{"compound": "cobalt", "space_group": "Fm-3m", "method": "DFT (PBEsol)", "K_0 [GPa]": 244, "expt.": "bulk modulus = 187 GPa (fcc)"}
{"compound": "FeGa2BiO6", "space_group": "R3", "method": "r2SCAN+rVV10", "remark": "not the ground state", "E_f [eV/atom]": -1.7}
{"compound": "Zn4Pb2SSe5", "space_group": "P3m1", "method": "SOGGA11", "E_f [eV/atom]": -0.5}
{"compound": "Sn2HfSe6", "space_group": "C2/m", "method": "r2SCAN+rVV10", "average of the 6 shortest interatomic distances from the Sn site [angstrom]": 2.714}